Relaxed structures from a DFT study of an O vacancy near the interface of amorphous HfO2 on amorphous Al2O3

They can include metastable forms and reference structures, such as a clean host or a free molecule. Learned potentials proposed many of the starting structures, and made any amorphous part.

A periodic cell (Al52Hf40O157), relaxed in r2SCAN:
249
Lattice="11 0 0 0 11 0 0 0 23.3476" pbc="T T T"
Al 7.775 5.75 0
Al 3.302 7.168 0.023
O 0.746 4.524 0.153
Hf 0.041 6.559 0.258
Hf 1.182 9.506 0.32
Hf 4.688 2.309 0.437
O 2.413 0.175 0.52
O 9.662 3.089 0.513
O 3.748 5.457 0.533
O 7.092 7.261 0.653
Hf 8.162 1.848 0.812
Hf 4.497 10.001 0.972
Hf 8.044 8.953 1.082
O 1.727 7.617 1.181
O 10.01 8.212 1.156
O 4.407 7.827 1.338
O 8.576 10.983 1.476
O 7.476 4.976 1.597
O 0.973 1.941 1.663
Hf 5.36 5.822 1.84
O 6.291 9.831 1.81
O 4.395 1.138 1.997
O 5.057 3.754 1.958
O 10.177 5.629 2.02
Hf 0.053 3.763 2.14
O 0.839 9.89 2.325
O 7.046 1.762 2.62
Hf 2.322 0.711 2.725
O 3.404 9.917 2.658
O 1.641 4.412 3.022
Hf 2.877 7.976 3.078
Hf 10.635 8.372 3.139
O 8.415 9.037 3.173
Hf 8.434 5.262 3.341
O 3.893 6.261 3.327
Hf 7.343 10.884 3.38
O 9.526 3.465 3.525
O 6.581 6.443 3.499
Hf 5.275 2.604 3.65
O 1.133 7.208 3.707
O 3.461 1.8 4.109
O 9.41 6.969 4.167
O 7.061 3.951 4.341
O 1.221 0.848 4.4
O 8.938 0.545 4.478
O 4.5 4.207 4.591
Hf 2.604 5.092 4.577
Hf 7.457 7.918 4.735
O 6.327 9.713 4.733
Hf 8.365 2.491 5.032
O 3.206 8.441 4.986
O 10.733 9.158 4.982
O 6.433 1.519 5.137
Hf 10.737 0.108 5.459
O 1.862 3.461 5.517
Hf 5.755 5.512 5.596
O 7.775 6.004 5.709
O 5.732 7.518 5.859
Hf 2.603 1.578 6.039
O 1.392 6.03 6.029
Hf 4.628 9.235 6.03
O 4.15 0.204 6.07
O 10.091 5.073 6.1
Hf 10.562 7.153 6.056
O 10.287 2.073 6.171
O 8.544 8.581 6.24
O 3.879 5.604 6.665
O 1.402 10.986 6.771
O 4.27 2.74 6.864
O 8.117 3.155 6.886
Hf 0.64 4.069 6.994
Hf 5.604 1.208 7.206
O 0.932 8.187 7.274
O 9.877 10.629 7.396
O 7.678 0.819 7.538
O 6.327 4.976 7.489
Hf 8.448 5.091 7.473
Hf 7.911 9.827 7.592
Hf 2.542 6.908 7.672
O 5.865 10.071 7.686
O 1.634 2.384 7.81
O 9.613 6.895 7.834
O 3.719 8.63 7.861
Hf 9.396 1.784 8.069
Hf 4.694 4.125 8.334
Hf 0.647 9.928 8.31
O 10.07 3.787 8.409
O 1.563 5.216 8.367
O 3.904 0.746 8.669
O 5.886 2.497 8.832
O 0.02 0.813 9.328
O 4.098 5.939 9.311
O 8.37 9.23 9.374
Hf 4.337 9.874 9.429
O 8.368 5.465 9.529
Hf 2.25 1.632 9.598
O 3.223 3.497 9.666
O 2.132 10.281 9.707
O 1.997 7.22 9.802
O 10.928 8.689 9.819
Hf 9.394 7.307 9.853
O 8.837 2.154 9.973
O 5.847 8.448 10.06
Hf 2.187 5.204 10.295
O 5.911 10.989 10.406
Hf 9.582 4.027 10.518
O 0.789 3.775 10.565
Hf 5.577 2.009 10.798
O 5.581 4.042 10.919
Hf 4.699 7.031 10.9
O 10.512 6.046 11.003
O 3.614 8.791 11.131
Hf 7.285 9.652 11.101
Hf 10.272 0.802 11.247
O 3.726 1.501 11.237
Hf 1.506 8.725 11.178
O 8.419 7.898 11.519
O 1.311 1.425 11.557
O 8.38 0.23 11.848
O 3.209 6.01 11.969
O 0.026 10.013 12.022
O 10.156 2.652 12.06
O 8.313 4.425 12.087
Al 6.58 4.7 12.142
O 6.244 6.462 12.084
Al 0.858 3.141 12.239
O 6.557 2.071 12.627
Al 2.775 1.204 12.735
Al 10.755 6.254 12.764
O 1.12 7.442 12.805
Al 7.548 7.342 13.006
O 6.841 9.097 13.01
O 0.666 4.758 13.089
Al 8.256 1.358 13.333
O 2.106 10.571 13.347
O 2.197 2.843 13.407
O 4.329 0.612 13.588
O 9.107 6.337 13.59
Al 2.748 6.652 13.612
O 10.082 0.76 13.716
Al 0.329 10.454 13.755
O 6.643 4.542 13.924
Al 8.442 4.523 14.035
O 3.554 8.236 13.992
Al 5.697 1.549 14.121
O 8.762 2.789 14.32
Al 3.598 10.07 14.309
O 4.403 5.864 14.431
O 7.103 0.493 14.508
Al 1.533 4.125 14.704
O 6.768 7.303 14.748
Al 6.84 9.736 14.668
Al 10.384 2.114 15.027
Al 4.908 7.536 15.001
Al 5.377 4.586 15.133
O 1.968 5.891 15.064
O 10.86 9.59 15.195
O 5.191 9.521 15.314
O 5.258 2.75 15.387
O 10.842 3.901 15.368
O 8.234 9.184 15.614
O 8.439 5.215 15.831
O 3.11 10.927 15.794
Al 8.201 7.309 15.91
O 2.466 3.301 16.002
Al 2.014 1.4 16.05
O 9.631 1.188 16.33
O 9.97 7.099 16.252
Al 9.297 10.41 16.388
Al 10.267 5.238 16.476
Al 0.073 8.452 16.524
O 4.277 7.303 16.654
Al 2.342 6.295 16.815
O 5.837 4.892 16.876
Al 4.304 10.373 17.038
Al 5.513 2.381 17.173
O 1.644 7.948 17.167
Al 7.616 4.675 17.33
O 7.256 2.864 17.359
O 0.769 5.549 17.366
O 5.387 0.699 17.498
O 7.323 7.195 17.479
Al 8.509 1.659 17.572
O 10.36 9.704 17.633
O 8.005 10.981 17.626
O 2.541 1.601 17.748
Al 2.575 3.426 17.784
Al 5.573 7.63 17.802
O 9.636 4.426 17.981
O 3.212 5.21 17.961
O 5.434 9.331 18.024
O 2.912 10.115 18.207
O 4.443 3.181 18.434
Al 4.927 4.991 18.477
Al 2.101 8.69 18.705
Al 6.74 10.351 18.65
O 1.2 3.562 18.956
Al 0.196 5.044 19.023
O 9.123 2.082 19.14
O 7.611 5.153 19.061
Al 2.674 0.554 19.247
O 5.328 6.605 19.182
Al 10.686 10.405 19.236
Al 7.957 7.04 19.266
O 0.841 0.677 19.536
O 9.665 7.005 19.541
O 7.539 8.93 19.477
Al 8.828 3.88 19.594
O 0.677 9.029 19.705
O 3.055 7.938 19.946
O 1.081 6.289 19.981
O 6.683 0.475 20.115
Al 0.996 2.335 20.205
O 2.747 2.012 20.319
O 5.356 4.467 20.297
Al 3.974 3.236 20.4
O 9.439 10.802 20.393
Al 8.256 1.307 20.536
Al 10.976 7.599 20.474
O 3.776 10.669 20.537
O 10.282 4.255 20.553
Al 2.67 6.33 20.777
O 7.849 3.083 20.881
Al 5.717 6.128 21.001
O 7.245 7.032 21.01
O 2.971 4.556 21.124
Al 3.97 8.914 21.146
Al 7.222 8.778 21.193
Al 5.27 0.341 21.271
O 5.062 2.279 21.445
O 5.64 9.407 21.586
Al 6.387 3.524 21.658
O 4.31 6.99 21.727
O 0.469 2.432 21.913
Al 9.531 10.647 22.138
O 0.075 8.123 22.194
O 8.469 1.034 22.315
Al 10.368 3.889 22.353
O 6.386 5.133 22.433
O 1.929 6.366 22.435
O 8.372 9.33 22.436
O 9.435 5.561 22.729
O 3.103 8.98 22.785
Al 2.498 4.58 22.901
O 0.071 10.975 22.884
O 5.167 0.42 23.048
O 2.817 2.817 23.235
Al 1.341 1.565 23.271
O 6.623 2.752 23.311

A periodic cell (Al52Hf40O157, charge +2), relaxed in r2SCAN:
249
Lattice="11 0 0 0 11 0 0 0 23.3476" pbc="T T T"
Al 3.3 7.127 0.089
O 0.765 4.51 0.166
Hf 0.065 6.535 0.307
Hf 1.229 9.499 0.349
Hf 4.691 2.26 0.448
O 2.446 0.167 0.508
O 9.663 3.079 0.538
O 7.093 7.287 0.498
O 3.769 5.429 0.556
Hf 8.158 1.836 0.813
Hf 4.526 9.972 1.029
Hf 8.058 8.924 1.122
O 1.728 7.598 1.23
O 9.997 8.156 1.209
O 4.428 7.782 1.394
O 8.569 10.967 1.441
O 7.464 5.03 1.542
O 0.992 1.934 1.67
O 5.069 3.718 1.937
Hf 5.377 5.795 1.853
O 6.303 9.782 1.88
O 4.406 1.101 2.011
O 10.193 5.601 2.014
Hf 0.074 3.746 2.173
O 0.828 9.928 2.311
O 7.044 1.756 2.6
Hf 2.323 0.705 2.745
O 3.385 9.896 2.672
O 1.655 4.426 3.045
Hf 2.922 7.957 3.15
Hf 10.667 8.405 3.161
O 8.463 9.082 3.201
Hf 8.452 5.296 3.315
O 3.955 6.256 3.417
Hf 7.364 10.901 3.397
O 9.534 3.494 3.54
O 6.615 6.506 3.453
Hf 5.277 2.597 3.652
O 1.163 7.232 3.783
O 3.47 1.777 4.129
O 9.46 6.994 4.151
O 7.056 3.977 4.288
O 1.214 0.884 4.4
O 8.955 0.59 4.469
O 4.497 4.183 4.595
Hf 2.61 5.084 4.622
Hf 7.511 7.958 4.745
O 6.382 9.777 4.802
Hf 8.379 2.53 5.039
O 3.258 8.483 5.029
O 10.766 9.189 5.007
O 6.437 1.563 5.136
Hf 10.739 0.15 5.468
Hf 5.769 5.566 5.475
O 1.837 3.489 5.566
O 7.815 6.01 5.599
O 5.78 7.56 5.854
Hf 10.667 7.188 6.049
Hf 2.596 1.615 6.063
O 10.152 5.11 6.109
O 1.449 6.052 6.104
Hf 4.673 9.273 6.089
O 4.13 0.23 6.185
O 10.29 2.099 6.189
O 8.573 8.605 6.26
O 3.906 5.639 6.638
O 1.402 0.026 6.783
O 4.249 2.765 6.834
O 8.155 3.228 6.872
Hf 0.665 4.127 7.083
Hf 5.644 1.288 7.181
O 1.006 8.225 7.315
O 6.365 5.055 7.356
Hf 8.464 5.163 7.399
O 9.895 10.671 7.403
O 7.723 0.878 7.455
Hf 7.93 9.889 7.567
Hf 2.617 6.952 7.726
O 5.89 10.165 7.748
O 9.667 6.931 7.808
O 1.612 2.416 7.865
O 3.767 8.687 7.918
Hf 9.415 1.83 8.083
Hf 4.753 4.226 8.209
Hf 0.642 9.981 8.316
O 10.068 3.838 8.475
O 1.595 5.294 8.469
O 5.986 2.632 8.704
O 4.023 0.957 8.904
O 4.152 5.981 9.275
O 10.945 0.864 9.395
O 8.262 5.563 9.447
O 8.422 9.329 9.364
Hf 4.341 10.027 9.46
O 3.438 3.432 9.61
Hf 2.111 1.74 9.73
O 2.112 10.42 9.677
Hf 9.419 7.329 9.811
O 0.015 8.629 9.804
O 8.753 2.17 9.988
O 2.245 7.279 9.98
O 5.819 8.57 10.106
Hf 2.389 5.137 10.32
O 5.893 0.118 10.5
Hf 9.286 4.099 10.497
Hf 5.207 2.134 10.56
O 1.171 3.593 10.587
O 5.488 4.119 10.807
Hf 4.523 7.225 10.882
O 10.414 5.925 10.962
Hf 7.279 9.734 11.032
Hf 1.488 8.855 11.211
O 3.597 9.041 11.197
Hf 10.162 0.937 11.324
O 3.5 1.556 11.41
O 8.376 7.891 11.422
O 1.149 1.394 11.674
O 8.28 0.402 11.992
O 10.11 2.893 12
O 8.009 4.438 12.047
O 10.8 10.021 11.975
Al 6.285 4.794 12.132
O 3.243 5.968 12.052
O 6.075 6.572 12.081
Al 0.822 3.18 12.275
O 6.069 2.178 12.579
Al 10.724 6.256 12.701
O 1.048 7.5 12.714
Al 2.538 1.183 12.864
Al 7.509 7.37 12.901
O 6.95 9.15 12.937
O 0.723 4.824 13.035
Al 7.68 1.625 13.113
O 1.973 10.404 13.276
O 9.045 6.292 13.491
Al 2.641 6.688 13.631
O 10.512 0.975 13.708
O 1.943 2.763 13.654
Al 0.217 10.363 13.675
O 3.629 8.182 13.83
O 3.968 0.635 13.854
O 6.387 4.596 13.918
Al 8.196 4.628 13.943
Al 5.346 1.619 14.124
O 8.505 2.84 14.135
Al 3.48 9.923 14.194
O 6.869 0.676 14.434
Al 6.929 9.908 14.503
Al 1.424 4.257 14.691
O 4.199 5.94 14.656
O 6.79 7.28 14.66
Al 10.029 2.232 14.827
Al 4.982 7.555 14.9
O 1.613 6.144 15.009
O 5.3 9.583 15.017
Al 5.173 4.617 15.198
O 10.791 9.617 15.195
O 10.752 3.817 15.275
O 4.989 2.825 15.387
O 8.189 9.286 15.565
O 8.264 5.173 15.763
Al 8.158 7.357 15.857
O 2.982 9.995 15.888
O 9.892 7.048 16.144
O 9.592 1.23 16.194
O 2.415 4.219 16.195
Al 10.015 5.053 16.425
Al 9.312 10.447 16.373
Al 0.026 8.375 16.465
O 4.638 7.852 16.638
Al 4.659 9.764 16.683
Al 1.995 5.984 16.831
Al 2.743 0.337 16.944
O 5.722 4.936 16.909
O 4.556 0.635 17.028
O 1.824 1.709 17.071
Al 5.202 2.275 17.105
O 1.535 7.799 17.216
Al 7.458 4.454 17.265
O 6.929 2.649 17.393
Al 8.56 1.831 17.523
O 0.36 5.445 17.487
O 7.468 7.275 17.502
O 8.049 0.062 17.634
Al 2.289 3.263 17.644
O 9.205 3.755 17.567
O 10.343 9.675 17.616
Al 5.816 7.741 17.916
O 5.693 9.503 18.121
O 3.101 5.659 18.232
O 4.091 3.169 18.282
Al 4.741 5.099 18.439
O 2.607 10.256 18.375
Al 2.04 8.583 18.704
Al 7.125 10.22 18.837
O 7.755 5.103 18.944
O 1.166 3.602 18.987
O 9.178 1.938 19.178
Al 0.206 5.155 19.232
O 5.46 6.639 19.187
Al 10.62 10.358 19.236
Al 8.095 6.893 19.27
Al 8.806 3.726 19.504
O 9.815 6.762 19.569
O 7.765 8.764 19.589
O 0.735 0.642 19.696
O 0.634 9.002 19.734
Al 2.487 0.263 19.829
O 3.091 7.996 19.959
O 6.722 0.408 20.129
O 5.311 4.408 20.119
O 1.149 6.336 20.081
O 2.678 1.945 20.215
Al 0.894 2.361 20.201
Al 3.912 3.192 20.307
O 9.38 10.692 20.41
O 10.243 4.169 20.482
Al 8.275 1.257 20.56
Al 0.002 7.589 20.564
Al 2.771 6.303 20.744
O 7.788 3.016 20.785
O 3.761 10.56 20.776
Al 5.764 6.042 20.937
O 7.359 6.868 21.035
O 2.981 4.502 21.125
Al 4.055 8.782 21.232
Al 5.34 0.253 21.311
Al 7.317 8.604 21.304
O 5.016 2.205 21.352
O 5.736 9.321 21.524
Al 6.345 3.423 21.6
O 4.367 6.925 21.691
O 0.474 2.453 21.929
Al 9.561 10.62 22.167
O 8.538 1.038 22.313
O 6.362 5.03 22.347
O 0.09 8.122 22.255
Al 10.364 3.881 22.39
O 1.985 6.349 22.443
O 8.43 9.294 22.485
O 9.462 5.53 22.701
Al 2.518 4.56 22.901
O 3.174 8.915 22.851
O 0.13 10.96 22.853
O 5.24 0.359 23.073
O 6.611 2.681 23.249
O 2.833 2.787 23.224
Al 7.753 5.744 23.239
Al 1.349 1.558 23.286

A periodic cell (Al52Hf40O157, charge +1, net moment 1 μB), relaxed in r2SCAN:
249
Lattice="11 0 0 0 11 0 0 0 23.3476" pbc="T T T"
Al 3.303 7.169 0.008
O 0.758 4.522 0.174
Hf 0.062 6.549 0.279
Hf 1.203 9.51 0.326
Hf 4.692 2.275 0.435
O 2.427 0.179 0.519
O 3.749 5.472 0.547
O 9.662 3.089 0.551
O 7.098 7.286 0.6
Hf 8.168 1.84 0.818
Hf 4.518 9.989 0.985
Hf 8.07 8.949 1.122
O 1.733 7.623 1.191
O 10.018 8.194 1.196
O 4.418 7.826 1.33
O 8.585 10.983 1.479
O 7.49 5.017 1.579
O 0.988 1.942 1.672
Hf 5.389 5.809 1.806
O 6.304 9.824 1.84
O 5.07 3.745 1.936
O 4.418 1.118 1.996
O 10.193 5.624 2.029
Hf 0.072 3.759 2.166
O 0.852 9.917 2.321
O 7.059 1.772 2.623
Hf 2.32 0.699 2.73
O 3.411 9.912 2.655
O 1.661 4.424 3.033
Hf 2.937 7.967 3.088
Hf 10.696 8.373 3.15
O 8.451 9.073 3.198
Hf 8.461 5.294 3.333
O 3.968 6.269 3.373
Hf 7.358 10.904 3.391
O 6.612 6.498 3.469
Hf 5.272 2.605 3.643
O 9.54 3.493 3.551
O 1.199 7.201 3.731
O 3.474 1.761 4.115
O 9.466 6.996 4.166
O 7.057 3.978 4.31
O 1.204 0.881 4.392
O 8.944 0.581 4.488
O 4.486 4.192 4.577
Hf 2.601 5.12 4.598
Hf 7.507 7.961 4.742
O 6.372 9.767 4.787
Hf 8.371 2.524 5.038
O 3.258 8.477 4.987
O 10.775 9.175 4.988
O 6.429 1.562 5.146
Hf 5.767 5.572 5.447
Hf 10.736 0.131 5.46
O 1.856 3.49 5.54
O 7.816 6.02 5.623
O 5.785 7.561 5.862
Hf 2.588 1.591 6.032
O 10.119 5.092 6.127
O 1.399 6.057 6.08
Hf 10.601 7.179 6.068
Hf 4.655 9.254 6.071
O 4.126 0.214 6.179
O 10.307 2.096 6.196
O 8.586 8.602 6.259
O 3.889 5.654 6.588
O 4.237 2.737 6.793
O 1.4 10.997 6.763
O 8.157 3.2 6.887
Hf 0.653 4.072 7.039
Hf 5.629 1.267 7.198
O 6.336 5.029 7.338
O 0.96 8.223 7.305
Hf 8.438 5.136 7.42
O 9.889 10.671 7.408
O 7.703 0.856 7.492
Hf 7.926 9.868 7.584
Hf 2.555 6.949 7.7
O 5.884 10.128 7.742
O 1.638 2.372 7.849
O 9.633 6.91 7.833
O 3.751 8.657 7.896
Hf 9.408 1.81 8.09
Hf 4.68 4.216 8.123
Hf 0.649 9.985 8.318
O 1.723 5.15 8.375
O 10.086 3.811 8.481
O 5.962 2.662 8.694
O 4.051 0.911 8.887
O 4.168 5.98 9.266
O 10.98 0.848 9.396
O 8.41 9.305 9.377
O 8.269 5.526 9.477
Hf 4.372 9.967 9.453
O 3.486 3.407 9.607
Hf 2.164 1.72 9.722
O 2.142 10.37 9.682
O 2.034 7.181 9.831
Hf 9.416 7.308 9.838
O 10.965 8.66 9.795
O 8.758 2.147 9.987
O 5.883 8.538 10.097
Hf 2.398 5.137 10.286
O 5.908 0.093 10.513
Hf 9.342 4.056 10.504
Hf 5.254 2.156 10.568
O 1.215 3.575 10.596
O 5.456 4.129 10.933
Hf 4.71 7.101 10.875
O 10.448 5.907 10.966
Hf 1.508 8.739 11.149
O 3.611 8.847 11.101
Hf 7.301 9.733 11.07
Hf 10.244 0.874 11.331
O 3.558 1.541 11.389
O 8.44 7.914 11.479
O 1.222 1.36 11.681
O 8.354 0.353 11.988
O 10.174 2.826 11.978
O 3.265 6.024 11.97
O 10.915 9.988 11.999
O 8.099 4.385 12.068
O 6.207 6.511 12.1
Al 6.382 4.72 12.209
Al 0.882 3.137 12.289
O 6.185 2.177 12.588
Al 10.781 6.21 12.709
O 1.1 7.451 12.714
Al 2.64 1.151 12.869
Al 7.579 7.354 12.95
O 6.92 9.124 12.967
Al 7.786 1.587 13.121
O 0.744 4.764 13.074
O 2.067 10.428 13.351
O 9.117 6.264 13.506
Al 2.743 6.665 13.608
O 10.552 0.936 13.74
O 2.029 2.725 13.653
Al 0.318 10.349 13.701
O 4.143 0.585 13.764
O 3.674 8.195 13.877
O 6.52 4.572 13.977
Al 8.31 4.588 13.986
O 8.611 2.801 14.141
Al 5.46 1.613 14.151
Al 3.577 9.937 14.243
O 6.964 0.63 14.428
O 4.308 5.88 14.481
Al 6.943 9.867 14.55
Al 1.526 4.196 14.737
O 6.847 7.252 14.687
Al 10.104 2.194 14.883
Al 5.007 7.519 14.946
O 1.777 6.064 14.999
Al 5.251 4.614 15.201
O 5.359 9.499 15.192
O 10.85 9.551 15.187
O 5.077 2.83 15.383
O 10.849 3.762 15.359
O 8.258 9.246 15.55
O 8.419 5.105 15.781
Al 8.195 7.375 15.891
O 3.147 10.282 15.909
O 9.589 1.203 16.244
O 2.563 4.077 16.2
O 9.93 7.054 16.176
Al 10.177 5.151 16.446
Al 9.385 10.389 16.362
Al 0.099 8.339 16.485
O 4.509 7.458 16.62
Al 1.986 0.241 16.799
Al 2.215 6.003 16.815
Al 4.706 10.167 16.768
O 5.801 4.909 16.918
O 5.314 0.718 17.143
Al 5.413 2.403 17.126
O 1.639 7.808 17.173
O 7.181 2.807 17.298
Al 7.594 4.604 17.312
O 0.602 5.522 17.392
Al 8.45 1.62 17.535
O 7.419 7.205 17.489
O 10.415 9.662 17.616
O 8.059 10.91 17.63
O 2.582 1.588 17.735
Al 2.55 3.389 17.814
Al 5.697 7.646 17.835
O 9.515 4.31 17.918
O 5.567 9.375 18.107
O 2.434 10.187 18.249
O 3.178 5.424 18.283
O 4.38 3.215 18.426
Al 4.905 5.051 18.534
Al 1.981 8.577 18.716
Al 6.98 10.194 18.792
O 1.155 3.569 18.929
O 9.059 2.027 19.106
Al 0.104 5.069 19.056
O 7.572 5.078 19.058
O 5.478 6.651 19.233
Al 7.973 6.896 19.308
Al 10.687 10.377 19.257
Al 2.614 0.56 19.385
O 9.699 6.739 19.544
O 0.763 0.725 19.586
Al 8.793 3.804 19.571
O 7.692 8.784 19.579
O 0.568 8.942 19.749
O 3.047 7.949 19.926
O 1.063 6.256 20.01
O 6.713 0.426 20.092
Al 0.908 2.407 20.234
O 5.333 4.471 20.311
O 2.681 2.042 20.357
Al 3.949 3.236 20.408
O 9.41 10.769 20.387
Al 8.257 1.287 20.547
O 10.278 4.12 20.536
Al 10.923 7.51 20.524
O 3.786 10.65 20.484
Al 2.682 6.285 20.705
O 7.824 3.051 20.876
Al 5.727 6.104 21.045
O 7.319 6.922 21.112
Al 3.979 8.879 21.128
Al 5.287 0.306 21.239
O 2.962 4.535 21.154
Al 7.256 8.668 21.287
O 5.061 2.239 21.395
O 5.667 9.368 21.503
Al 6.369 3.494 21.66
O 4.318 6.986 21.709
O 0.463 2.43 21.967
Al 9.539 10.63 22.138
O 0.021 8.078 22.218
O 8.494 1.028 22.317
Al 10.364 3.873 22.389
O 1.944 6.37 22.419
O 6.345 5.088 22.477
O 8.386 9.322 22.473
O 9.454 5.533 22.713
O 3.12 8.982 22.771
Al 2.504 4.588 22.915
O 0.085 10.944 22.866
O 5.164 0.376 23.015
O 2.834 2.82 23.249
Al 1.368 1.577 23.286
O 6.617 2.705 23.295
Al 7.779 5.767 23.299

A periodic cell (Al52Hf40O157, charge +1, net moment 1 μB), relaxed in r2SCAN:
249
Lattice="11 0 0 0 11 0 0 0 23.3476" pbc="T T T"
Al 7.795 5.751 -0.001
Al 3.32 7.176 0.028
O 0.764 4.531 0.148
Hf 0.06 6.568 0.249
Hf 1.207 9.518 0.332
Hf 4.706 2.303 0.438
O 2.434 0.184 0.524
O 9.677 3.098 0.511
O 3.764 5.467 0.536
O 7.123 7.272 0.634
Hf 8.182 1.855 0.819
Hf 4.522 10.003 0.98
Hf 8.075 8.956 1.089
O 1.749 7.626 1.177
O 10.05 8.233 1.151
O 4.431 7.833 1.34
O 8.596 10.989 1.475
O 7.488 4.985 1.596
O 0.993 1.949 1.665
Hf 5.375 5.824 1.84
O 6.316 9.829 1.818
O 4.416 1.147 2.004
O 5.07 3.76 1.952
O 10.197 5.651 2.017
Hf 0.076 3.777 2.14
O 0.869 9.892 2.336
O 7.073 1.771 2.632
Hf 2.339 0.721 2.734
O 3.428 9.931 2.654
O 1.659 4.415 3.025
Hf 2.911 7.988 3.073
Hf 10.676 8.347 3.136
O 8.441 9.041 3.172
Hf 8.444 5.268 3.338
O 3.926 6.273 3.337
Hf 7.369 10.889 3.373
O 9.541 3.477 3.518
O 6.596 6.462 3.495
Hf 5.284 2.619 3.648
O 1.184 7.191 3.703
O 3.485 1.794 4.128
O 9.427 6.969 4.17
O 7.074 3.967 4.333
O 1.236 0.874 4.41
O 8.953 0.561 4.48
O 4.498 4.202 4.601
Hf 2.605 5.138 4.588
Hf 7.466 7.932 4.73
O 6.362 9.748 4.758
Hf 8.375 2.509 5.024
O 3.217 8.499 4.97
O 10.759 9.162 4.965
O 6.434 1.55 5.149
Hf 10.751 0.11 5.444
O 1.889 3.489 5.535
Hf 5.72 5.544 5.587
O 7.759 6.03 5.718
O 5.76 7.566 5.868
O 1.32 6.02 6.027
Hf 4.635 9.252 6.038
O 4.158 0.234 6.113
Hf 2.614 1.609 6.054
O 10.044 5.056 6.094
Hf 10.516 7.155 6.061
O 10.296 2.091 6.17
O 8.582 8.577 6.233
O 3.824 5.796 6.492
O 1.415 0.001 6.778
O 8.096 3.15 6.892
O 4.305 2.783 6.962
Hf 0.617 4.079 6.974
Hf 5.639 1.228 7.172
O 0.914 8.187 7.261
O 9.885 10.625 7.381
O 7.703 0.804 7.496
O 6.281 4.995 7.475
Hf 8.414 5.09 7.457
Hf 2.527 6.909 7.624
Hf 7.911 9.819 7.573
O 5.866 10.093 7.715
O 1.612 2.394 7.817
O 9.59 6.881 7.842
O 3.695 8.65 7.856
Hf 9.403 1.781 8.049
Hf 0.643 9.922 8.286
O 10.053 3.789 8.412
O 1.533 5.241 8.361
Hf 4.829 4.054 8.514
O 3.907 0.781 8.746
O 5.977 2.409 8.88
O 0.012 0.805 9.322
O 4.103 5.91 9.29
O 8.367 9.243 9.372
Hf 4.305 9.885 9.416
O 8.334 5.457 9.522
Hf 2.207 1.629 9.595
O 3.196 3.481 9.672
O 2.108 10.281 9.708
O 2.064 7.226 9.838
Hf 9.374 7.301 9.842
O 10.929 8.654 9.799
O 8.854 2.122 9.972
O 5.815 8.452 10.057
Hf 2.174 5.182 10.265
Hf 9.551 4.029 10.491
O 5.867 10.963 10.472
O 0.765 3.769 10.581
Hf 5.507 1.934 10.809
O 5.582 4.02 10.789
Hf 4.609 7.065 10.872
O 10.488 6.034 10.996
Hf 7.262 9.624 11.087
Hf 10.237 0.819 11.224
Hf 1.482 8.716 11.161
O 3.587 8.842 11.165
O 3.652 1.531 11.291
O 8.37 7.872 11.503
O 1.251 1.418 11.562
O 8.354 0.232 11.877
O 3.183 5.97 11.982
O 6.165 6.469 12.045
O 10.959 9.996 12.005
O 10.091 2.667 12.07
O 8.246 4.425 12.05
Al 6.515 4.714 12.061
Al 0.792 3.132 12.25
O 6.46 2.081 12.628
Al 2.695 1.176 12.754
Al 10.73 6.248 12.753
O 1.093 7.436 12.812
Al 7.486 7.331 12.984
O 6.819 9.091 13.007
O 0.623 4.743 13.114
Al 8.123 1.39 13.257
O 2.037 10.572 13.398
O 2.033 2.74 13.508
O 4.258 0.611 13.62
O 9.066 6.329 13.563
Al 2.726 6.633 13.617
O 10.171 0.83 13.75
Al 0.266 10.398 13.718
O 6.569 4.569 13.858
Al 8.355 4.566 13.973
O 3.51 8.23 14.013
Al 5.627 1.549 14.146
O 8.615 2.805 14.275
Al 3.557 10.049 14.317
O 7.06 0.505 14.485
O 4.364 5.881 14.46
Al 1.489 4.1 14.716
O 6.746 7.293 14.743
Al 6.823 9.743 14.659
Al 10.143 2.19 14.964
Al 4.885 7.548 15.016
Al 5.368 4.614 15.127
O 1.942 5.848 15.069
O 10.827 9.608 15.21
O 5.175 9.519 15.31
O 5.213 2.787 15.375
O 10.809 3.813 15.372
O 8.223 9.194 15.6
O 8.425 5.194 15.79
O 3.093 10.879 15.823
Al 8.19 7.315 15.89
O 2.389 3.229 16.03
Al 2.173 1.374 16.146
O 9.963 7.088 16.222
O 9.681 1.209 16.333
Al 9.316 10.408 16.372
Al 10.239 5.217 16.461
Al 0.06 8.442 16.533
O 4.292 7.34 16.678
Al 2.307 6.278 16.816
O 5.847 4.89 16.87
Al 4.353 10.343 17.046
Al 5.521 2.406 17.16
O 1.637 7.938 17.16
O 7.27 2.854 17.332
Al 7.632 4.665 17.323
O 5.367 0.727 17.385
O 0.74 5.524 17.35
O 7.348 7.185 17.478
Al 8.527 1.661 17.58
O 10.362 9.704 17.635
O 8.03 10.983 17.604
O 2.584 1.595 17.817
Al 2.572 3.43 17.823
Al 5.602 7.632 17.814
O 9.598 4.397 17.944
O 3.213 5.199 17.922
O 5.515 9.344 18.04
O 2.959 10.1 18.223
O 4.45 3.19 18.432
Al 4.934 4.993 18.476
Al 2.126 8.677 18.7
Al 6.855 10.29 18.691
O 1.183 3.564 18.961
Al 0.173 5.066 19.036
O 9.141 2.076 19.142
O 7.612 5.139 19.057
O 5.334 6.601 19.183
Al 10.708 10.398 19.244
Al 2.711 0.528 19.299
Al 8.008 6.999 19.264
O 0.872 0.66 19.547
O 9.732 6.907 19.496
O 7.653 8.893 19.494
Al 8.827 3.869 19.594
O 0.688 9.008 19.684
O 3.079 7.94 19.95
O 1.128 6.282 19.963
O 6.721 0.458 20.097
Al 1.011 2.328 20.211
O 2.761 2.014 20.338
O 5.373 4.462 20.298
Al 3.996 3.231 20.418
O 9.464 10.806 20.396
Al 8.28 1.306 20.546
O 10.277 4.263 20.546
Al 0.007 7.576 20.462
O 3.804 10.666 20.557
Al 2.701 6.334 20.785
O 7.859 3.074 20.879
Al 5.739 6.119 21.003
O 7.283 7.004 20.997
O 2.995 4.559 21.127
Al 7.27 8.745 21.207
Al 4.003 8.905 21.153
Al 5.312 0.328 21.271
O 5.094 2.263 21.436
O 5.686 9.397 21.547
Al 6.405 3.519 21.666
O 4.339 6.993 21.729
O 0.478 2.438 21.912
Al 9.554 10.649 22.145
O 0.08 8.111 22.172
O 8.486 1.031 22.32
Al 10.381 3.896 22.352
O 6.405 5.13 22.434
O 1.951 6.374 22.432
O 8.405 9.325 22.439
O 9.454 5.565 22.724
O 3.134 8.985 22.787
Al 2.517 4.585 22.905
O 0.096 10.978 22.883
O 5.201 0.409 23.048
O 2.839 2.822 23.231
Al 1.359 1.574 23.274
O 6.639 2.751 23.316
